Relaxed structures from a DFT study of these cases:
- a Si vacancy with added H near the interface of Si4O5N2 on Si(001)
- a Si vacancy near the interface of Si4O5N2 on Si(001)

They can include metastable forms and reference structures, such as a clean host or a free molecule. Learned potentials proposed many of the starting structures, and made any amorphous part.

A periodic cell (H7N22O54Si153, charge -2, net moment 1 μB), relaxed in HSE06:
236
Lattice="11.5491 0 0 0 11.5491 0 -0.5436 -0.5228 28.8671" pbc="T T T"
O 10.913 7.286 0.153
O 3.289 11.322 0.332
O 0.385 11.359 0.32
Si 10.293 11.423 0.522
Si 9.301 3.832 0.573
O 5.134 6.035 0.608
Si 4.93 11.251 0.631
Si 2.193 3.568 0.665
Si 4.562 7.545 0.674
Si 5.178 3.293 0.836
Si 9.474 7.45 0.999
Si 2.265 7.593 1.047
Si 1.837 11.358 1.138
Si 9.557 1.792 1.833
O 5.551 8.085 1.845
Si 1.79 5.527 2.048
Si 9.547 9.581 1.974
Si 5.468 1.462 2.138
Si 5.456 5.245 2.052
Si 1.833 1.837 2.246
Si 9.374 5.518 2.225
Si 5.521 9.671 2.303
Si 1.806 9.434 2.401
Si 7.567 1.725 3.271
Si 11.346 1.868 3.432
Si 7.382 5.61 3.421
Si 11.39 5.564 3.444
Si 7.606 9.658 3.402
Si 3.641 5.567 3.529
Si 11.325 9.464 3.536
Si 3.689 1.731 3.648
Si 3.679 9.575 3.758
Si 7.476 3.655 4.739
Si 7.484 7.615 4.716
Si 7.568 -0.058 4.831
Si 11.339 7.506 4.831
Si 11.346 11.458 4.806
Si 3.686 3.693 4.937
Si 11.356 3.713 4.881
Si 3.685 7.522 4.894
Si 3.628 -0.092 5.072
Si 5.645 -0.113 6.241
Si 9.455 -0.093 6.214
Si 5.633 3.685 6.235
Si 9.381 3.711 6.175
Si 1.719 7.546 6.204
Si 9.387 7.543 6.154
Si 5.628 7.567 6.203
Si 1.651 -0.103 6.275
Si 1.728 3.696 6.254
Si 9.415 9.49 7.532
Si 1.701 1.797 7.631
Si 5.61 1.78 7.613
Si 9.423 1.81 7.59
Si 1.727 5.642 7.597
Si 5.633 5.64 7.574
Si 9.382 5.64 7.555
Si 1.691 9.485 7.556
Si 5.597 9.493 7.574
Si 3.661 1.768 8.936
Si 11.322 5.639 8.926
Si 3.682 5.664 8.937
Si 3.63 9.511 8.896
Si 7.511 9.502 8.944
Si 11.331 9.494 8.916
Si 7.511 1.768 8.979
Si 11.334 1.791 8.97
Si 7.507 5.675 8.987
Si -0.193 -0.147 10.319
Si 3.629 -0.144 10.303
Si -0.183 3.71 10.306
Si 3.672 3.701 10.268
Si 7.508 3.711 10.289
Si 3.628 7.617 10.29
Si 11.334 7.584 10.27
Si 7.48 -0.154 10.366
Si 7.448 7.622 10.354
Si 9.429 3.657 11.63
Si 5.586 3.751 11.639
Si 9.427 7.635 11.638
Si 5.516 -0.151 11.713
Si 9.438 -0.171 11.692
Si 1.766 3.668 11.655
Si 1.687 7.63 11.653
Si 5.494 7.83 11.723
Si 1.731 11.324 11.698
Si 9.464 5.634 12.849
Si 5.512 5.782 12.838
Si 1.74 5.633 12.939
Si 1.775 1.732 13.046
Si 5.558 1.811 12.998
Si 9.454 1.755 13.051
Si 2.033 9.454 13.116
Si 9.435 9.496 13.12
Si 5.273 9.703 13.357
Si 7.49 5.799 14.043
Si -0.215 5.443 14.244
Si 3.677 5.717 14.305
Si -0.051 9.418 14.3
Si -0.159 1.68 14.425
Si 7.485 1.721 14.361
Si 3.703 1.794 14.449
Si 7.462 9.663 14.482
Si 7.33 3.858 15.261
Si -0.111 7.385 15.501
Si 3.946 -0.265 15.575
Si 7.505 7.58 15.584
H 3.674 8.799 15.594
Si 3.604 3.819 15.708
Si -0.097 -0.28 15.781
Si -0.268 3.589 15.803
Si 7.657 -0.015 16.045
Si 3.722 7.364 16.016
Si 9.07 3.863 16.723
Si 9.486 7.088 16.735
Si 5.628 4.421 16.777
Si 1.937 0.08 16.878
H 1.934 1.587 16.925
Si 1.646 6.803 16.948
Si 1.687 4.336 17.033
Si 5.801 6.753 16.967
Si 5.586 -0.019 17.252
Si 9.736 -0.051 17.422
N 9.306 5.431 17.395
O 8.314 2.77 17.77
O 5.376 10.133 18.182
O 6.038 3.93 18.332
O 1.353 7.78 18.252
N 5.675 1.333 18.437
N 9.772 7.635 18.386
O 9.505 10.24 18.439
O 10.261 1.107 18.507
O 1.994 3.688 18.525
O 6.313 6.936 18.527
Si 6.913 2.589 18.588
Si 9.719 6.016 18.92
Si 1.883 -0.073 19.257
Si 9.414 8.944 19.387
O 11.143 5.459 19.46
O 3.433 8.665 19.53
Si 4.448 9.942 19.51
N 3.581 -0.108 19.619
Si 1.829 8.358 19.666
Si 4.562 1.309 19.776
N 1.074 1.464 19.886
Si 7.176 7.066 19.879
Si 10.902 1.302 19.991
Si 1.938 3.017 19.993
N 7.832 8.67 20.002
N 1.216 9.982 20.009
O 7.426 2.314 20.098
N 8.52 5.934 20.122
N 3.494 2.512 20.563
O 1.392 7.094 20.695
O 10.405 9.025 20.73
O 7.57 -0.31 20.829
Si 0.472 5.699 20.802
O 5.427 9.691 20.78
O 10.647 -0.012 20.891
O 10.19 2.47 20.886
O 1.337 4.281 20.947
H 6.199 6.857 20.953
Si 7.025 9.734 21.047
Si -0.061 10.188 21.134
Si 7.06 1.185 21.217
N 5.384 1.162 21.341
Si 9.043 5.64 21.715
N 10.775 5.872 22.029
H 2.918 0.505 22.084
Si 3.888 1.601 22.051
Si 9.283 2.652 22.235
O 8.677 4.144 22.204
O 8.014 1.654 22.439
O 8.114 6.66 22.576
O 7.308 9.241 22.584
O 0.57 10.357 22.643
Si 7.23 7.795 23.3
O 5.642 7.407 23.372
O 3.955 2.038 23.631
O 10.179 2.426 23.558
H 1.315 4.796 23.705
Si 10.964 6.161 23.713
O 10.791 7.743 24.078
Si 1.017 10.877 24.132
H 7.084 4.375 24.344
N 0.858 5.459 24.314
O 3.234 8.068 24.342
O 2.513 -0.062 24.366
O 9.657 5.535 24.464
O 0.05 0.527 24.61
Si 4.717 7.5 24.693
Si 3.588 1.042 24.899
Si 10.493 1.65 24.931
N 7.825 7.746 24.912
N 0.887 9.472 25.107
N 7.12 4.948 25.174
Si 8.389 6.092 25.307
Si 10.914 8.749 25.345
O 4.91 0.262 25.419
O 4.618 6.02 25.382
Si 2.199 8.486 25.539
O 9.79 9.899 25.467
O 9.22 0.904 25.603
N 5.375 8.615 25.827
O 11.011 2.755 25.982
Si 1.346 5.54 25.964
Si 7.056 8.829 26.029
N 7.269 10.552 26.034
O 3.05 1.959 26.121
Si 5.749 5.14 26.176
O 1.816 7.065 26.22
Si 8.9 11.01 26.261
O 2.478 4.465 26.389
O 2.957 9.365 26.649
Si 5.918 -0.088 26.658
O 10.907 7.903 26.718
N 5.102 3.675 26.803
N 8.876 6.169 26.932
Si 3.406 3.289 27.014
N -0.002 5.242 26.998
Si 4.448 9.094 27.18
O 6.461 1.293 27.309
Si -0.403 3.602 27.345
O 6.309 6.025 27.426
Si 10.464 6.506 27.42
O 7.452 8.379 27.543
Si 6.066 2.747 27.944
Si 7.638 6.799 27.943
N 5.085 10.533 27.884
O 9.218 11.018 27.853
O 0.71 2.842 28.218
O 4.361 7.888 28.232
O 9.87 3.58 28.3
O 7.424 3.419 28.497
H 1.209 7.296 28.553
N 3.181 2.995 28.726

A periodic cell (H7N22O54Si153, charge -3), relaxed in HSE06:
236
Lattice="11.5491 0 0 0 11.5491 0 -0.5436 -0.5228 28.8671" pbc="T T T"
O 10.913 7.282 0.149
O 0.39 11.348 0.314
O 3.293 11.308 0.328
Si 10.297 11.414 0.524
Si 9.303 3.825 0.574
O 5.141 6.029 0.607
Si 4.934 11.245 0.636
Si 2.195 3.564 0.666
Si 4.567 7.538 0.674
Si 5.18 3.291 0.838
Si 9.476 7.444 1.002
Si 2.271 7.583 1.051
Si 1.841 11.348 1.136
Si 9.562 1.782 1.831
O 5.564 8.081 1.835
Si 9.554 9.573 1.978
Si 5.473 1.457 2.136
Si 5.463 5.241 2.055
Si 1.795 5.518 2.051
Si 1.841 1.826 2.24
Si 9.379 5.51 2.226
Si 5.531 9.665 2.305
Si 1.812 9.425 2.402
Si 7.575 1.714 3.272
Si 11.356 1.853 3.425
Si 7.39 5.599 3.425
Si 11.396 5.552 3.445
Si 7.614 9.648 3.408
Si 3.649 5.556 3.531
Si 11.334 9.451 3.539
Si 3.694 1.72 3.648
Si 3.687 9.563 3.759
Si 7.489 3.643 4.743
Si 7.495 7.603 4.722
Si 7.579 -0.068 4.836
Si 11.348 7.492 4.835
Si 11.358 11.447 4.805
Si 3.697 3.68 4.939
Si 11.371 3.694 4.874
Si 3.695 7.51 4.898
Si 3.639 11.446 5.073
Si 9.47 -0.105 6.216
Si 5.646 3.669 6.236
Si 9.405 3.689 6.168
Si 1.729 7.532 6.209
Si 9.4 7.529 6.161
Si 5.639 7.554 6.208
Si 5.656 11.424 6.245
Si 1.736 3.68 6.255
Si 1.663 11.433 6.277
Si 9.412 5.612 7.545
Si 9.433 9.479 7.537
Si 1.715 1.782 7.636
Si 5.624 1.767 7.618
Si 9.441 1.797 7.591
Si 1.739 5.624 7.597
Si 5.649 5.622 7.575
Si 1.705 9.472 7.56
Si 5.61 9.48 7.579
Si 3.674 1.748 8.943
Si 3.693 5.644 8.936
Si 11.34 5.632 8.936
Si 3.642 9.496 8.903
Si 7.53 9.487 8.944
Si 11.349 9.485 8.927
Si 7.529 1.746 8.98
Si 11.349 1.775 8.98
Si 7.54 5.635 8.967
Si -0.17 -0.16 10.339
Si 3.652 -0.162 10.315
Si -0.172 3.698 10.311
Si 3.683 3.683 10.274
Si 7.513 3.686 10.294
Si -0.18 7.579 10.29
Si 3.657 7.593 10.286
Si 7.499 7.576 10.312
Si 7.485 -0.169 10.374
Si 9.435 3.647 11.633
Si 9.45 7.636 11.642
Si 9.447 -0.185 11.698
Si 1.774 3.661 11.663
Si 5.59 3.704 11.656
Si 1.727 7.646 11.673
Si 5.568 7.786 11.656
Si 1.758 11.312 11.722
Si 5.535 11.314 11.73
Si 9.471 5.631 12.846
Si 5.525 5.761 12.817
Si 1.75 5.636 12.938
Si 5.539 1.748 13.009
Si 1.781 1.73 13.062
Si 9.449 1.746 13.053
Si 9.44 9.495 13.145
Si 2.096 9.462 13.171
Si 5.217 9.554 13.306
Si 7.493 5.79 14.04
Si -0.209 5.452 14.245
Si 3.688 5.737 14.297
Si -0.038 9.431 14.296
Si -0.167 1.683 14.429
Si 7.473 1.709 14.361
Si 7.43 9.653 14.435
Si 3.692 1.778 14.489
Si 7.326 3.849 15.257
Si -0.11 7.398 15.5
Si 3.827 -0.278 15.63
Si 7.503 7.588 15.565
H 3.672 8.855 15.613
Si 3.599 3.835 15.697
Si -0.123 -0.271 15.793
Si -0.27 3.6 15.805
Si 7.604 -0.032 16.033
Si 3.724 7.399 15.991
Si 9.063 3.866 16.723
Si 9.478 7.097 16.722
Si 5.621 4.433 16.768
Si 1.879 0.186 16.916
Si 1.654 6.821 16.941
Si 5.796 6.765 16.946
H 1.766 1.687 16.988
Si 1.687 4.357 17.032
Si 5.514 0.004 17.238
Si 9.695 -0.037 17.418
N 9.294 5.438 17.393
O 8.304 2.784 17.784
O 5.351 10.159 18.2
O 6.029 3.947 18.329
O 1.35 7.798 18.251
N 9.753 7.647 18.383
O 9.482 10.257 18.448
O 10.24 1.113 18.517
N 5.66 1.349 18.453
O 1.986 3.721 18.539
O 6.308 6.948 18.513
Si 6.896 2.603 18.591
Si 9.704 6.029 18.912
Si 1.857 -0.038 19.269
Si 9.394 8.956 19.383
O 11.127 5.474 19.463
Si 4.426 9.966 19.523
N 3.555 -0.087 19.644
O 3.416 8.685 19.553
Si 1.812 8.381 19.665
Si 4.545 1.328 19.78
N 1.05 1.497 19.918
Si 7.16 7.077 19.867
Si 10.88 1.319 19.997
Si 1.922 3.043 20.001
N 7.814 8.681 20.006
N 1.194 10.002 20.012
O 7.405 2.336 20.109
N 8.506 5.946 20.12
N 3.478 2.535 20.574
O 1.369 7.119 20.699
O 10.383 9.04 20.732
O 7.553 -0.295 20.839
Si 0.457 5.721 20.799
O 5.409 9.708 20.794
O 10.631 0.007 20.908
O 10.161 2.486 20.891
H 6.185 6.863 20.943
O 1.326 4.309 20.96
Si 7.007 9.748 21.047
Si -0.082 10.202 21.133
Si 7.038 1.201 21.22
N 5.363 1.176 21.352
Si 9.03 5.651 21.71
N 10.76 5.884 22.028
H 2.889 0.531 22.096
Si 3.868 1.618 22.054
Si 9.259 2.664 22.239
O 8.66 4.16 22.215
O 7.989 1.67 22.448
O 8.105 6.669 22.581
O 7.295 9.252 22.588
O 0.553 10.359 22.646
Si 7.222 7.804 23.297
O 5.635 7.409 23.373
O 3.942 2.048 23.64
O 10.159 2.431 23.562
H 1.321 4.819 23.688
Si 10.955 6.165 23.709
O 10.786 7.746 24.079
Si 1.007 10.881 24.13
H 7.077 4.385 24.338
N 0.851 5.461 24.31
O 3.229 8.07 24.342
O 2.504 -0.06 24.37
O 9.653 5.54 24.469
O 0.041 0.532 24.61
Si 4.712 7.503 24.693
Si 3.58 1.045 24.9
Si 10.483 1.653 24.93
N 7.818 7.752 24.911
N 0.882 9.476 25.109
N 7.115 4.953 25.171
Si 8.383 6.098 25.305
Si 10.909 8.751 25.346
O 4.902 0.261 25.419
O 4.613 6.022 25.384
Si 2.193 8.489 25.539
O 9.785 9.901 25.466
O 9.214 0.906 25.61
N 5.369 8.616 25.828
O 11.007 2.756 25.981
Si 1.342 5.539 25.958
Si 7.05 8.83 26.031
N 7.265 10.553 26.035
O 3.046 1.957 26.128
Si 5.745 5.141 26.176
O 1.811 7.065 26.216
Si 8.896 11.009 26.264
O 2.475 4.466 26.385
O 2.953 9.364 26.65
Si 5.912 -0.089 26.657
O 10.903 7.905 26.718
N 5.1 3.676 26.802
N 8.872 6.173 26.929
Si 3.404 3.29 27.016
N -0.006 5.242 26.993
Si 4.443 9.092 27.182
O 6.456 1.293 27.305
Si -0.403 3.602 27.344
O 6.308 6.026 27.425
Si 10.461 6.506 27.417
O 7.447 8.379 27.544
Si 6.065 2.747 27.945
Si 7.637 6.799 27.946
N 5.083 10.53 27.884
O 9.218 11.01 27.854
O 0.714 2.845 28.214
O 4.356 7.882 28.228
O 9.871 3.581 28.301
O 7.428 3.413 28.49
H 1.215 7.284 28.556
N 3.183 2.996 28.726
